Calculated properties

CuInTiS₄ [Imma, No. 74] by r²SCAN → volume-normalised absorption cross-section of a small spherical particle in water over 400–700 nm 13 μm²/μm³, volume-normalised absorption cross-section of a small spherical particle in water over 700–1350 nm 5.6 μm²/μm³
CsNpPuO₆ [C2/m, No. 12] by r²SCAN → magnetization 0.20 T
Cs2SiB4S9 [C2] by HSE06 → calculated smallest valence-to-conduction band separation at the same k-point 3.50 eV, calculated band gap including spin-orbit coupling 3.34 eV
MnIn₂SnO₆ [R3, No. 146] by r2SCAN+U → E_f -1.94 eV/atom
Y₃Au₂Al₇ [Cmmm, No. 65] by r²SCAN → wavelength at the reflectance minimum 630 nm, dip reflectance 50 %
TlSbF6 [R-3m] by r²SCAN → electron effective mass m* 0.98 m0
CsUS₃ [Pm3̄m, No. 221] by r2SCAN+rVV10 shifted to the HSE06 gap → direct optical absorption coefficient α at λ = 589 nm 27 per μm, ideal solar cell efficiency for a 0.5 μm thick absorber with direct absorption only 31.4 %
TaRuPdPt [Pmmm] by r²SCAN → Ta 5d contribution to N(EF) in states per eV per Ta atom 0.22, Ru 4d contribution to N(EF) in states per eV per Ru atom 1.17, Pd 4d contribution to N(EF) in states per eV per Pd atom 0.56, Pt 5d contribution to N(EF) in states per eV per Pt atom 0.59